Task: estimate the r2SCAN result for Cu2TeSe [No. 160].
Answer: visible light transmission (VLT) through a 10 nm film 83 %, width of the energy range where the principal components of Re ε differ in sign 0.00 eV and mean imaginary part of the interband dielectric function from 800 to 2500 nm 13

Task: estimate the r2SCAN result for Sc3Pd5Ag [P63/mcm].
Answer: ε_2 at 3 eV excluding the intraband (Drude) term 15 and ε_2 at 5 eV excluding the intraband (Drude) term 8.7

Q: What does r2SCAN give for MgNi2Sn2 [No. 59]?
A: The bare Drude plasma energy is 5.19 eV, the smallest principal Drude plasma energy ħω_p is 3.77 eV, the ħω of the lowest plasmon is 14.73 eV, the −Re(ε)/Im(ε) at a wavelength of 633 nm is 0.19, the solar absorptivity of the opaque material is 42 % and the visible light transmission (VLT) through a 10 nm film is 29 %.

Task: estimate the r2SCAN result for ScAs3O9 [No. 9].
Answer: Pugh's ratio B/G 1.36, longitudinal elastic wave velocity (v_l) 4.66 km/s, speed of sound (transverse waves) 2.84 km/s, average sound speed v_avg 3.13 km/s, θ_D 380 K and amorphous limit of the lattice thermal conductivity 0.96 W/(m K)